Calculated properties

compound; symmetry; system; functional; computed smallest direct gap [eV]; experiment
YAlN2; P3m1; -1% biaxial strain in the (10-10) plane; DD-RSH-CAM; 3.844; -
InGa4N5; Imm2; -; LC-ωPBE; 7.389; In0.20Ga0.80N (alloy, P63mc): band gap 2.4 eV (film, 298 K, n-type, corrected for Fermi energy using interpolated electron mass, resonant Raman scattering)
Al6As5Sb; P3m1; +3% biaxial strain in the (0001) plane, other dimensions held; PBE0-1/3; 2.482; -
Al6PAs5; C222; -1.5% biaxial strain in the (001) plane; r²SCAN; 1.822; -